Computed values

Rb2ZnH4 (space group I4/mmm) by PET-MAD-S 1.6 (machine-learned potential) -> average volume per atom 15.9 Å³/atom